[r2SCAN] AlW3 [No. 223]: K0 = 268 GPa
[MACE-MPA-0 (machine-learned potential)] SnHfGe2O8 [No. 119]: K0 = 191 GPa
[MACE-MPA-0 (machine-learned potential)] Hg3ZnSeTe3 [No. 123]: K0 = 48 GPa
[PET-OMAD-S (machine-learned potential)] In2Ga2AlSb5 [C2221]: K0 = 44 GPa
[PBE] NbSrAsO6 [No. 149]: K0 = 98 GPa
[EAM (force field)] MoNi2Al [Fm-3m]: K0 = 126 GPa
[PET-MAD-S 1.6 (machine-learned potential)] GaAl2Sb3 [I-4m2]: K0 = 50 GPa
[MACE-MPA-0 (machine-learned potential)] Al2GeSiO7 [No. 8]: K0 = 161 GPa
[AM05] antifluorite PbMg2: K0 = 41 GPa [experiment: bulk modulus = 38.6 GPa]
[PET-OMat-S (machine-learned potential)] K2InCoF6 [Fm-3m]: K0 = 57 GPa
[MACE-MPA-0 (machine-learned potential)] Cd2PI [R-3m]: K0 = 46 GPa
[r2SCAN] CoRuMo2 [No. 123]: K0 = 284 GPa